According to DFT-PBE, the (112̄0) surface of barium hexafluorogermanate (BaGeF₆) [R3̄m] (3.7 Å film) has a computed smallest direct gap of 5.896 eV.
According to rev-vdW-DF2, the (010) surface of ordered Sn₀.₅Si₀.₅O₂ [Cmmm] (12.9 Å film) has a computed smallest direct gap of 1.657 eV.